Simulation summary

Calculations on monoclinic ordered Ge0.5Si2.5N4 (Pm, #6) with rev-vdW-DF2 yield a calculated band gap of 4.07 eV. Calculations on the orthorhombic In2GaP2As(010) surface (Imm2, #44) (slab thickness = 6.2 Å) with DFT-PBE yield a calculated band gap of 0.39 eV.